First-principles data

According to r2SCAN meta-GGA, Cr3Al in Immm has a net magnetization of 0.00 μ_B/atom.

According to r2SCAN meta-GGA, PbTi4S8 in R-3m has a net magnetization of 0.07 μ_B/atom.

At the r2SCAN+U level, MgCo4P12O36 in P1 shows a net magnetization of 0.26 μ_B/atom.

According to r2SCAN+U, CrAm₂SbO₇ in Imma has a net magnetization of 0.82 μ_B/atom.

According to r2SCAN+U, KUGeO5 in C2/c has a net magnetization of 0.00 μ_B/atom.

At the r2SCAN+U level, Cs6Ni5F16 in Cmce shows a net magnetization of 0.00 μ_B/atom.

At the r2SCAN meta-GGA level, Sc₄AuSnC₂ in P-6m2 shows a net magnetization of 0.09 μ_B/atom.

At the r2SCAN meta-GGA level, Sc₄ZrNi in P4/mmm shows a net magnetization of 0.00 μ_B/atom.

According to r2SCAN meta-GGA, La₄CoIr in Cmmm has a net magnetization of 0.00 μ_B/atom.

According to r2SCAN+U+rVV10, K₂HgMnCl₆ in P-1 has a net magnetization of 0.00 μ_B/atom.

According to r2SCAN+rVV10, InTi₄Se₈ in R-3m has a net magnetization of 0.00 μ_B/atom.

At the r2SCAN meta-GGA level, Tl3MnCr2S6 in C2/m shows a net magnetization of 0.83 μ_B/atom.

According to r2SCAN+U, Rb₄NiF₆ in R-3c has a net magnetization of 0.18 μ_B/atom.

At the r2SCAN+U level, RbMgNpBr₆ in P-31c shows a net magnetization of 0.44 μ_B/atom.

According to r2SCAN meta-GGA, Ni₅Pt₇ in Cmmm has a net magnetization of 0.59 μ_B/atom.

At the r2SCAN+U level, Bi2FeInO6 in R3 shows a net magnetization of 0.00 μ_B/atom.